crystal  case  method  remark  EB(C 1s) (adsorbate-free surface E_vac = 0, calibrated to one experimental line) [eV]
SiO2(0001) (α-quartz, 9.7 geminal silanols/nm²)  C atom (in a molecule with no bond to the surface; bonded to 2 O and C) of intact adsorbed acetic acid, coverage 0.70 per nm²  PBEsol ΔSCF on r²SCAN+rVV10 geometries  its lab check passed, but had no case like this; less sure, as electrons probably drifted into a level that the hole pulls down  295.44